{"compound": "ordered Na0.5Li0.5F", "space_group": "Pna2_1", "method": "r²SCAN", "net moment [μB/atom]": 0.0}
{"compound": "Br1 H3 Li1 N1", "space_group": "P2_1", "method": "HSE06", "calculated least direct gap [eV]": 5.77}